r2SCAN gives Sc2MgGa [Fm-3m] an elastic stiffness constant C11 of 90.5 GPa, an elastic stiffness constant C12 of 57.9 GPa and an elastic stiffness constant C44 of 76.3 GPa.
r2SCAN predicts that La17Al4Ge9N33 [F-43m] has a formation energy of -1.18 eV per atom.
r2SCAN gives Y2Co5Ga4 [Fmmm] an average volume per atom of 15.9 A^3/atom.
r2SCAN predicts that MnPt5 [C2/m] has a G of 76.0 GPa, a tensile modulus of 206 GPa, a Poisson's ratio of 0.36, a density of 18.8 g/cm³, a bulk modulus B of 237 GPa and a universal anisotropy index A^U of 0.53.